{"formula": "O vacancy near the monoclinic-HfO₂(001)/amorphous-SiO₂ interface", "case": "site 3.5 Å inside monoclinic HfO₂, counted from interface 2, coordinated to 3 Hf", "xc": "HSE06", "remark": "one site in one model; a nearby site is lower; a lower state of another sort isn't counted; this method missed its lab check", "trap energy above the monoclinic HfO₂ valence band, +1/0 transition [eV]": 4.06, "thermodynamic transition level (+1/0) below the monoclinic HfO₂ CBM [eV]": 1.63, "Fermi level above the amorphous SiO₂ VBM at which charge states +1 and 0 have equal formation energy [eV]": 4.66, "CTL (+1/0) depth below the a-SiO₂ CBM [eV]": 2.82}